First-principles data

Calculations on PtLi2Sr (Cmcm) with SOGGA yield an atomic volume of 22 Å³ per atom.
Calculations on C5H5BrIN (P2_1/m) with r2SCAN+D3(BJ) yield an atomic volume of 14 Å³ per atom.